PBEsol + Landauer transport gives Sn-decorated Σ3 (111)[1-10] STGB of BCC W (sitting substitutionally on W positions, solute excess counted as 1.44 solute atoms per nm²) (remark: the same calculation in r2SCAN missed its lab check on pure metals' clean boundaries; the functionals differ widely on the added resistance; may not be converged) a solute-induced increase in specific grain boundary resistance of -0.030 fΩ m², an AR of 1.38 fΩ m², an electron reflection coefficient R (mean) of 56.2 % and a Landauer conductance per unit area of 0.4072 ×10¹⁵ S/m².
LAK + Landauer transport predicts that Ag substituting for Al at the Σ3 (111)[1-10] symmetric tilt grain boundary in CsCl-type RuAl (3.24 solute atoms per nm²) (remark: the same calculation in r2SCAN missed its lab check on pure metals' clean boundaries; may not be converged) has a solute-induced increase in specific grain boundary resistance of -0.41 fΩ m², an AR of 1.12 fΩ m², an electron reflection coefficient R (mean) of 60.8 % and a Landauer conductance per unit area of 0.5443 ×10¹⁵ S/m².
LDA + Landauer transport gives Mn solute at the fcc Rh Σ3 (112)[1-10] STGB (sitting substitutionally on Rh positions, solute excess counted as 5.65 solute atoms per nm²) (remark: the same calculation in r2SCAN missed its lab check on pure metals' clean boundaries; the solute hardly binds there; the solute's site lies off the boundary plane; what a magnetic solute adds depends strongly on the functional; may not be converged) a solute-induced increase in specific grain boundary resistance of 0.143 fΩ m², an AR of 0.527 fΩ m², an electron reflection coefficient R (mean) of 54.8 % and a Landauer conductance per unit area of 1.040 ×10¹⁵ S/m².
r2SCAN + Landauer transport predicts that Ta at the Σ3 (111)[1-10] symmetric tilt grain boundary (coherent twin) in fcc Ir (substituting for Ir, 3.12 solute atoms per nm²) (remark: this method missed its lab check on pure metals' clean boundaries; may not be converged) has a solute-induced increase in specific grain boundary resistance of 0.214 fΩ m², an AR of 0.311 fΩ m², an electron reflection coefficient R (mean) of 37.0 % and a Landauer conductance per unit area of 1.189 ×10¹⁵ S/m².